compound; space group; theory; average QTAIM atomic volume of Ba [Å3]; average QTAIM atomic volume of Sb [Å3]; average QTAIM atomic volume of Te [Å3]; average QTAIM atomic volume of O [Å3]
BaSbTeO6; P312; DFT-r2SCAN; 26.5; 9.4; 11.7; 16.7